compound  symmetry  system  theory  result
A15 V3Ge  -  -  DFT (PBEsol)  DOS near EF (about ±0.2 eV) 1.474 states/eV per atom
MoSeTe  P-6m2  -  PET-OMat-S+D3(BJ) (machine-learned potential)  volume per atom 21.8 Å3/atom
SnSi4C5  P3m1  +0.8% biaxial strain in the (0001) plane  DFT (PBEsol)  lattice parameter a 3.200 Å; c lattice constant 13.04 Å; theoretical density 4.182 g/cm3; mean nearest-neighbour distance 1.903 Å; minimum first-shell coordination distance d_min of Sn 2.059 Å; longest Sn–neighbour distance in the first coordination sphere 2.193 Å
TaNb5C5  Cm  -  AM05  DOS near EF (about ±0.4 eV) 0.346 states/eV per atom